DFT results

Task: estimate the harmonic transition-state theory on optB88-vdW//rev-vdW-DF2 result for the reaction Mo(CH2CHCH2)Cp(CO)* → MoCp(CO)* + CH2CHCH2* on Mo(111) (remark: the same calculation in rev-vdW-DF2 missed its lab check on barriers; further bonds break past the saddle).
Answer: log10 k$_{f}$(200 °C) in s⁻¹ 10.3, log10 k$_{f}$(300 °C) in s⁻¹ 10.9, log10 k$_{f}$(400 °C) in s⁻¹ 11.4 and log10 of the reverse rate constant in s⁻¹ at 300 °C, per site at unit coverages 6.8

Q: What does harmonic transition-state theory on r2SCAN+rVV10//rev-vdW-DF2 give for dissociation of adsorbed Ru(cyclo[CCHCHCHCH])(C$_{2}$H$_{5}$)(CO)$_{2}$ into Ru(C$_{2}$H$_{5}$)(CO)$_{2}$* and cyclo[CCHCHCHCH]* on Ru(10-15) (remark: the same calculation in rev-vdW-DF2 missed its lab check on barriers)?
A: The log10 k$_{f}$(200 °C) in s⁻¹ is 3.8, the log10 k$_{f}$(300 °C) in s⁻¹ is 5.6, the log10 k$_{f}$(400 °C) in s⁻¹ is 6.8 and the log10 of the reverse rate constant in s⁻¹ at 300 °C, per site at unit coverages is -2.4.

Task: estimate the harmonic transition-state theory on optB88-vdW//rev-vdW-DF2 result for the loss of one H atom from adsorbed CH$_{3}$C(O)NCH$_{2}$ to the Rh(111) surface, leaving CH$_{3}$C(O)NCH* and H* (remark: the same calculation in rev-vdW-DF2 missed its lab check on barriers).
Answer: log10 k$_{f}$(200 °C) in s⁻¹ 5.7, log10 k$_{f}$(300 °C) in s⁻¹ 7.1, log10 k$_{f}$(400 °C) in s⁻¹ 8.0, log10 of the reverse rate constant in s⁻¹ at 300 °C, per site at unit coverages 7.5 and log10 γ at 300 °C, γ = reaction probability per gas-surface collision 0.0